DFT results

## TeAsCl (P3m1), two-dimensional (2D) nanosheet, 2 monolayers
rVV10 results
hole eff. mass (directional harmonic avg.): 0.873 m_e

## BeZn₃S₄ (P-43m)
HSE06 results
hole eff. mass (directional harmonic avg.): 0.468 m_e

## Cd₂Zn₃HgS₃Se₃ (Cm)
r²SCAN results
hole eff. mass (directional harmonic avg.): 0.286 m_e
median optical transition energy E_med: 5.761 eV
mixing energy relative to Cd₂Hg₄S₃Se₃ and Cd₂Zn₄S₃Se₃ in the Cm structure: 4.039 meV atom⁻¹

## H2Al2TeSeO10 (C2)
PBEsol results
remark: doubtful
hole eff. mass (directional harmonic avg.): 3.229 m_e

## Ti₃Br₅Cl (Cm)
r2SCAN+D3(BJ) results
remark: doubtful
hole eff. mass (directional harmonic avg.): 0.871 m_e

## Cs₂Rb₂HgBi₂ (R-3m)
PBEsol results
remark: doubtful
hole eff. mass (directional harmonic avg.): 1.036 m_e

## CuAl₂AsSe₂ (I-4m2)
PBEsol results
hole eff. mass (directional harmonic avg.): 0.305 m_e
VRH shear modulus G: 31.72 GPa
polycrystalline Young's modulus (Hill): 83.12 GPa
C11: 126.2 GPa
C12: 35.52 GPa

## SrPbBaBN₃ (I4/mmm)
r²SCAN results
remark: doubtful
hole eff. mass (directional harmonic avg.): 0.659 m_e

## Sn₄GeS₄Se₆ (Cm)
GLLB-SC results
hole eff. mass (directional harmonic avg.): 0.536 m_e

## Y₃GaSe₆ (Cmc2₁)
r²SCAN results
remark: doubtful
hole eff. mass (directional harmonic avg.): 0.626 m_e

## Ca₂ZrO₄ (Pbam)
LDA results
hole eff. mass (directional harmonic avg.): 1.628 m_e

## AlIn3Ge4O14 (R-3m)
PBEsol results
hole eff. mass (directional harmonic avg.): 2.094 m_e

## Rb₂SrSn₂Se₄ (C2/m)
r²SCAN results
remark: doubtful
hole eff. mass (directional harmonic avg.): 0.636 m_e

## SrO₄Cl₂ (Ccce)
vdW-DF3-opt2 results
hole eff. mass (directional harmonic avg.): 2.417 m_e

## BaSr3Mg2Si4O14 (Cm)
PBEsol results
remark: doubtful
hole eff. mass (directional harmonic avg.): 3.310 m_e

## Cs₂RhF₄Cl₂ (I4/mmm)
r²SCAN results
hole eff. mass (directional harmonic avg.): 2.880 m_e
maximum atom-resolved spin moment: 0.666 μ_B